DFT results

compound  symmetry  system  functional  remark  net spin moment of the cell [μB]  largest spin moment on one atom [μB]
Ti3Pt2Zn  Pmma  Hf substituting for Ti (next to 4 Pt, 4 Ti and 4 Zn), 1 in 12  LDA  doubtful  0.020  0.003
Cs-Rb-Zn-Sn compound CsRb3Zn2Sn2  Pm  Li_Zn, site fraction 1/8  r2SCAN+D3(BJ)-ATM  -  0.997  0.098